At the rev-vdW-DF2//r2SCAN+rVV10 level, BuSH adsorbed on α-cristobalite SiO2(101) with 2.4 OSiMe3 and 2.4 OH per nm² (adsorbed as the whole molecule, 0.61 per square nanometre) (remark: not checked against measurements; distant slab atoms move, so it may depend on the cell's size; one of several forms of this termination) shows an adsorption energy (negative if bound) of -0.54 eV.
At the HISS + transition-state theory with r2SCAN prefactors level, interstitial H in non-crystalline In2O3 (remark: a learned potential made the glass; the activation energy is too high, to judge by measurements) shows a standard deviation over samples of the activation energy of the defect's diffusivity (charge +1, 100 to 400 °C) of 0.14 eV.
According to r2SCAN+rVV10//rev-vdW-DF2, Al(CH3CH(CH2)CH3)Cl(ads) on Al3Sc(111) (Al/Sc-terminated) (remark: the same calculation in rev-vdW-DF2 missed its lab check) has a formation energy (against Al(s), CH4(g), HCl(g) and H2(g)) of 0.25 eV.
At the r2SCAN+rVV10 level, polar o-ZrO2 co-doped with cation-site Y (12.5%) and anion-site F (6.25%) (zero external stress, single Zr28Y4O60F4 SQS cell, lowest-lying free (unconstrained) switching path found, 32-f.u. cell) (remark: not checked against measurements) shows a switching barrier of 42.2 meV per formula unit.